| crystal | symmetry | method | D_calc [g cm⁻³] | E_hull (compound itself excluded from the hull) [meV/atom] | cohesive energy [eV/atom] |
|---|---|---|---|---|---|
| TiGeO4 | No. 31 | r²SCAN | 5.18 | 11 | 5.88 |